[r²SCAN+rVV10] Li2Mn2TiSe6 in P-31m (remark: doubtful: it includes the strain energy of another functional's geometry): enthalpy of formation = -1.09 eV atom⁻¹
[r2SCAN] FeRu2Sn3 in Imma, orthorhombic (remark: doubtful: it includes the strain energy of another functional's geometry): enthalpy of formation = -0.10 eV atom⁻¹